Task: estimate the ωB97X-D3(BJ) result for gaseous Te(SMe)2 (name: bis(methanethiolato)tellurium).
Answer: ZPE correction 2.154 eV

Q: What does ωB97X-D3(BJ) give for gaseous AlPhCl⁺ (singlet, cation of: chloro(phenyl)aluminium)?
A: The ZPE correction is 2.544 eV.

Task: estimate the ωB97X-D3(BJ) result for gaseous GaH(OH)2⁺ (doublet, cation of: hydridodihydroxogallium).
Answer: ZPE correction 0.886 eV, smallest harmonic wavenumber 265 cm⁻¹ and ω_max (harmonic) 3773 cm⁻¹

Q: What does ωB97X-D3(BJ) give for gaseous AlMe2(hfac)⁻ (doublet, anion of: (hexafluoroacetylacetonato)dimethylaluminium)?
A: The ZPE correction is 3.728 eV.

Q: What does ωB97X-D3(BJ) give for gaseous MoCl6⁻ (doublet, anion of: molybdenum hexachloride)?
A: The ZPE correction is 0.197 eV, the smallest harmonic wavenumber is 63 cm⁻¹ and the ω_max (harmonic) is 386 cm⁻¹.

Task: estimate the ωB97X-D3(BJ) result for gaseous SiH2(OH) (name: dihydrido(hydroxo)silicon).
Answer: ZPE correction 0.790 eV, smallest harmonic wavenumber 266 cm⁻¹ and ω_max (harmonic) 3924 cm⁻¹

Q: What does ωB97X-D3(BJ) give for gaseous TiCl3(NH2) (name: amidotrichlorotitanium)?
A: The ZPE correction is 0.789 eV, the smallest harmonic wavenumber is 58 cm⁻¹ and the ω_max (harmonic) is 3666 cm⁻¹.

Task: estimate the ωB97X-D3(BJ) result for gaseous RhF(NH2)⁺ (triplet, cation of: amidofluororhodium) (remark: a ground state's spin is unsure).
Answer: ZPE correction 0.736 eV, smallest harmonic wavenumber 183 cm⁻¹ and ω_max (harmonic) 3565 cm⁻¹

Task: estimate the ωB97X-D3(BJ) result for gaseous AlCl2(OH)⁺ (doublet, cation of: dichloro(hydroxo)aluminium).
Answer: ZPE correction 0.434 eV, smallest harmonic wavenumber 151 cm⁻¹ and ω_max (harmonic) 3985 cm⁻¹

Q: What does ωB97X-D3(BJ) give for gaseous Zr(SiMe3)Cl3 (name: trichloro(trimethylsilyl)zirconium)?
A: The ZPE correction is 3.143 eV.

Q: What does ωB97X-D3(BJ) give for gaseous OsO2Cl2⁺ (doublet, cation of: dichlorodioxoosmium)?
A: The ZPE correction is 0.263 eV, the smallest harmonic wavenumber is 138 cm⁻¹ and the ω_max (harmonic) is 1121 cm⁻¹.

Task: estimate the ωB97X-D3(BJ) result for gaseous AlMe(tBu)⁻ (singlet, anion of: (tert-butyl)(methyl)aluminium).
Answer: ZPE correction 4.193 eV

Q: What does ωB97X-D3(BJ) give for gaseous SeCl(SH)⁻ (doublet, anion of: chloro(sulfanyl)selenium)?
A: The ZPE correction is 0.268 eV.

Q: What does ωB97X-D3(BJ) give for gaseous Rh(acac)3⁺ (doublet, cation of: tris(acetylacetonato)rhodium)?
A: The ZPE correction is 9.322 eV.

Task: estimate the ωB97X-D3(BJ) result for gaseous H2O2⁺ (doublet, cation of: hydrogen peroxide).
Answer: ZPE correction 0.749 eV

Task: estimate the ωB97X-D3(BJ) result for gaseous PH(OH) (name: hydrido(hydroxo)phosphorus).
Answer: ZPE correction 0.597 eV